Computed values

first transition state in the aqueous cleavage of the Si-H bond of SiH(OH)2-H by HF2⁻, 3 further explicit waters, etchant at 1 mol/L, associative path; at this point: Si-F forms
functional: B3LYP-D4/C-PCM
silicon–hydrogen separation along the bond to the leaving group: 1.471 Å
imaginary frequency magnitude: 92 cm-1
silicon–fluorine separation along the forming bond: 2.243 Å
entering group–reaction centre–leaving group angle: 79 deg

the gas-phase oxidative addition Ir(CH2CHCH2)(CO)2 + CH3OH → IrH(CH2CHCH2)(CH3O)(CO)2
functional: ωB97X-D3(BJ)
Hirshfeld charge of the iridium atom in the product: 0.20 e

the aqueous equilibrium [MoO4]²⁻ + C6H6O3 ⇌ [MoO3(C6H5O3)(OH)]²⁻, ligand, in any protonation state: maltolate
functional: LC-ωPBE-D3(BJ)/SMD//B3LYP-D4 with no outer waters
remark: not checked against measurements, and ωB97M-V/SMD's mean absolute error on binding constants is 9.3 log units
logarithmic equilibrium constant log K at 25 °C: -7.3

amorphous Al₂O₃ with 7.2 F atoms/nm², Cl atom (bonded to Cl, and to Al of the surface) of intact adsorbed Cl2, areal coverage of 0.90 per square nanometer
functional: PBEsol ΔSCF on r2SCAN+rVV10 geometries
remark: its lab check passed, but had no case like this; one small patch, and a learned potential made the glass; the surface is metastable, as it has a lower form; less sure, as electrons probably drifted into a level that the hole pulls down
Cl 2p3/2 binding energy (referenced to the vacuum level of the adsorbate-free surface, calibrated to one measured line): 207.69 eV